Computed values

Compound; System; Functional; Remark; Transition level above valence band of Si (+1/-1) [eV]
interstitial H near the interface of SiO2 on Si(001) under 1.5% biaxial compression; 0.5 Å into the amorphous SiO2 from interface 1, bonded to 1 Si at charge +1, bonded to 1 Si at charge -1; TASK; "one site in one model; one charge is only metastable; a lower state of another sort isn't counted; the same calculation in HSE06 missed its lab check"; 1.14